First-principles data

Task: estimate the PBE result for a (0001) film of SiO2 (about 7 Å thick, with S for the outermost O).
Answer: ionisation energy 7.13 eV